First-principles data

At the HSE level, MoNi5Al4 (P4/mmm) shows a computed band gap Eg of 0.00 eV.
According to SG4, ordered Rb2Cd0.5Zn0.5Sn (C2/m) (remark: without LO-TO splitting) has a maximum zone-center phonon frequency (no LO-TO splitting) of 217 1/cm.